First-principles data

We ran PBEsol on Li2CdGe (Fm-3m) and found that its DOS within ~0.4 eV of E_F is 0.271 states/eV per atom.
We ran AM05 on an Ag_Ru center (site 2 of 3) in Ru5Rh2Al7 (P2/m) (1-in-10 replacement) and found that its DOS within ~0.4 eV of E_F is 0.529 states/eV per atom.
We ran optB88-vdW on a Zr_Sc center in ScNbAs (P4/nmm) (1-in-8 replacement) and found that its DOS within ~0.4 eV of E_F is 0.597 states/eV per atom.
We ran HISS on Ti2Sn3S6Se4 (P-1) and found that its DOS within ~0.4 eV of E_F is 0.022 states/eV per atom.
When Ti6Bi2N (P-3m1) is calculated with LDA, the DOS within ~0.4 eV of E_F is 1.098 states/eV per atom.
We ran HSE12 on an I_Te center in HfTiSe3Te (P3m1) (1-in-4 replacement) and found that its DOS within ~0.4 eV of E_F is 0.299 states/eV per atom.
When Y5AgSe2S2 (C2/m) is calculated with r²SCAN, the DOS within ~0.4 eV of E_F is 0.468 states/eV per atom and the mixing enthalpy with respect to C2/m Y5AgSe4 and C2/m Y5AgS4 is 4.021 meV/atom.
When Ba2RhAuN (P4/mmm) is calculated with r²SCAN, the DOS within ~0.4 eV of E_F is 0.387 states/eV per atom, the Voigt–Reuss–Hill shear modulus is 29.15 GPa, the Young's modulus E in the Hill approximation is 76.12 GPa, the C11 is 100.7 GPa, the C12 is 29.16 GPa and the C13 is 30.89 GPa.
We ran r²SCAN on a Ga_Co center (next to 7 Co, 6 Ge and 1 Ni) in Co5Ni2Ge4 (P3m1) (1-in-15 replacement) and found that its DOS within ~0.4 eV of E_F is 0.623 states/eV per atom, its spin polarization near E_F is -36.16 %, its net spin magnetic moment per cell is 15.55 μB and its max. atomic spin moment m_s is 1.927 μB.
We ran HSE06 on Ta2W5MoN8 (P1) and found that its DOS within ~0.4 eV of E_F is 0.369 states/eV per atom.
When a neutral Sb_In center in InGa3N2Sb2 (R3m) (supercell of 32 atoms) is calculated with optPBE-vdW, the DOS within ~0.4 eV of E_F is 0.218 states/eV per atom.
When a neutral V_Ga center (4-fold site) in BaPtGa3 (I4mm) (supercell of 25 atoms) is calculated with r²SCAN, the DOS within ~0.4 eV of E_F is 0.478 states/eV per atom.
When Li substituting for Ga in YPt6Ga (P4/mmm) (1 in 4) is calculated with PBEsol, the DOS within ~0.4 eV of E_F is 0.636 states/eV per atom.
We ran PBEsol on Ga substituting for Al (next to 2 Al, 4 B and 8 Ru) in Ru4Al3B2 (P4/mmm) (1 in 12) and found that its DOS within ~0.4 eV of E_F is 0.305 states/eV per atom.
We ran HSE06 on a Co_Fe center in RbFe2Te3 (C222_1) (1-in-8 replacement) (remark: doubtful: the cells may differ in a second way, such as a distortion that only some of them made, so their differences needn't come from the stated change) and found that its DOS within ~0.4 eV of E_F is 0.009 states/eV per atom.
When Mo2CrIr5 (Amm2) is calculated with HSEsol, the DOS within ~0.4 eV of E_F is 0.487 states/eV per atom.